NbAs (No. 109), freestanding (100) thin film (t = 0.69 nm), slab of 4 atomic layers, ordered O adlayer (2.4 atoms/nm²) on the top surface by PBEsol on rescaled r2SCAN geometries (remark: a slightly lower magnetic state may exist) → density of states at the Fermi level (per atom of the conductor) 0.784 states/(eV atom)
ordered Hf$_{0.5}$Zr$_{0.5}$O$_{2}$ (No. 7), S$_{\mathrm{O}}$, polar orthorhombic phase, Hf and Zr in alternate (001) planes, charge -1, at a 3-fold site of O, C1 symmetry, atom: the defect's S, with 2 Zr, 2 Hf and 5 O as neighbours by HSE06 at r2SCAN's lattice → single-atom (Einstein) wavenumber (stiffest axis, with all other atoms held) 493 cm-1
hafnon (HfSiO$_{4}$), La$_{\mathrm{Hf}}$-N$_{\mathrm{O}}$ complex, ground-state structure at each charge state q by hybrid DFT (HSE06) (remark: not checked against measurements) → relaxation volume (charge 0) 20.1 Å³
cleavage of the Ti–O bond by H$_{2}$SO$_{4}$ in water for the Ti(OH)$_{3}$-OTi(OH)$_{3}$ cluster model of TiO$_{2}$, microsolvated by 3 additional H2O, c(preassociated etchant) = 1 mol/L, entering ligand first adds to the metal center by PBE0-D3(BJ)/SMD//B3LYP-D4 (remark: this method missed its lab check; includes the metal's uptake of water; the metal may hold too few waters; forms with a further bridge, which can be much lower, were left out) → Gibbs energy of the reactant complex relative to the separated reactants (25 °C) -29.0 kJ/mol, Gibbs energy of the first intermediate relative to the separated reactants (with the bond whole and a new group other than water on the metal, 25 °C) -41.2 kJ/mol, Gibbs energy of the second transition state relative to the separated reactants (H transfer, 25 °C) -24.2 kJ/mol, Gibbs energy of the second intermediate relative to the separated reactants (with the bond whole and a new group other than water on the metal, 25 °C) -27.8 kJ/mol, Gibbs energy of the third transition state relative to the separated reactants (Ti-O breaks, 25 °C) -0.1 kJ/mol
substitutional Hf on an Al site near the amorphous HfO$_{2}$/amorphous Al$_{2}$O$_{3}$ interface, 5-coordinated site (all O) in amorphous Al$_{2}$O$_{3}$, 1.1 Å away from interface 1 by DFT (r2SCAN) (remark: one site in one model; the glass itself may hold the carrier; not converged with the cell's size; the same calculation in HSE06 missed its lab check) → transition level above valence band of amorphous HfO2 (+1/-1) 4.09 eV
N on O's site near the interface of amorphous Al2O3 on amorphous InGaZn4O7, 6.4 Å into the amorphous InGaZn4O7 from interface 1, at a site bonded to 1 Ga + 1 In + 2 Zn by TASK (remark: one site in one model; shallow levels aren't counted; a nearby site is lower; a lower state of another sort isn't counted; includes a wider rearrangement of the stack; a more oxidized form may be more stable) → stable charge with the Fermi level at the VBM of amorphous InGaZn4O7 5 e, stable charge with the Fermi level at the CBM of amorphous InGaZn4O7 -1 e
Mo (No. 229), Ta_Mo-H_i pair, 108-site supercell, pair separation 2.85 Å, 2 common host neighbors, H coordinated by 4 Mo by PBEsol on rescaled r2SCAN geometries (remark: not checked against measurements) → binding energy (positive if they attract) 0.050 eV
α-cristobalite SiO$_{2}$(101) with a single-silanol density of 4.9 nm⁻², band of the Si-O stretch of OH bonded to Si (2 modes per cell) at the reacting site after the step O-HfCl3* + NH3 → O-HfCl2(NH2)* + HCl (earlier: HfCl4 binds at O-H and loses Cl as HCl), computational cell 1.6 nm² in area by r2SCAN+rVV10 (remark: the product may have lower forms) → mean length of the stretching bonds 1.612 Å, Cartesian force constant between the bond's two atoms (along the bond) 29.0 eV/Å²
(010) slab in vacuum with 12 cation layers cleaved from bulk θ-Al$_{2}$O$_{3}$ (space group C2/m), Miller indices referred to a 11.8 × 2.9 × 5.6 Å cell, clean surface by r2SCAN+rVV10 (remark: the same calculation in HSE06 missed its lab check; the k-mesh can miss a band edge) → ionisation energy (from the bulk band edge, mean of both faces) 8.49 eV
free-standing wz-ZnO(0001) (bulk space group P6_3mc, thickness of 7 cation layers), 2×2 cell, 2 OH⁻ on the positive face and 2 H⁺ on the negative face, 1 Mg substituting Zn per 36 Å² cell, dopants in the outermost cation layer of the negative face by LDA on r2SCAN+rVV10 geometries (remark: not checked against measurements; sensitive to the arrangement of H) → change on doping in the vacuum-level step (polarization's positive face minus polarization's negative face) 0.08 eV
monoclinic (P21/c) Hf0.5Zr0.5O2, clamped to the polar phase's (011) plane at +1% biaxial strain, in its own lowest orientation, one quasi-random Hf16Zr16O64 cell by DFT (r2SCAN) (remark: not checked against measurements) → energy relative to the polar Pca21 film 59.6 meV per formula unit
2H-WSe2 (P63/mmc) with Br on 6.25% of the Se sites (2.0×10²¹ cm⁻³), bulk layered crystal, periodic array of neutral dopants, at the undoped r2SCAN+rVV10 lattice, no spin-orbit coupling by r2SCAN on r2SCAN+rVV10 geometries (remark: not checked against measurements) → energy of the conduction valley at 0.25 of the way from K to H relative to the band edge (undoped host) 0.255 eV, change on doping in the energy of the conduction valley at 0.25 of the way from K to H relative to the band edge 0.244 eV, depth of the valence valley at K below the valence band edge (undoped host) 0.225 eV, change on doping in the depth of the valence valley at K below the valence band edge -0.051 eV